{"compound": "Na5Ce3S8", "space_group": "R-3m", "method": "r²SCAN", "formation energy [eV per atom]": -1.86}
{"compound": "RaLa2FeS5", "space_group": "I4/mcm", "method": "r²SCAN", "formation energy [eV per atom]": -2.07}